When the scandium aluminum gallium nitride Sc$_{3}$Al$_{2}$GaN$_{6}$ [P3m1, #156] is calculated with PBEsol, the energy of formation is -1.4 eV/atom. We ran MACE-MPA-0 (machine-learned potential) on Cu$_{2}$GaZn$_{3}$ intermetallic [P-4m2, #115] and found that its energy of formation is 0.0 eV/atom. When the yttrium zinc silicide Y$_{4}$ZnSi$_{3}$ [P4/mmm, #123] is calculated with rSCAN (remark: doubtful: it includes the strain energy of another functional's geometry), the energy of formation is -0.5 eV/atom. We ran SevenNet-l3i5 (machine-learned potential) on ScNaSSe [R3m] and found that its energy of formation is -1.6 eV/atom.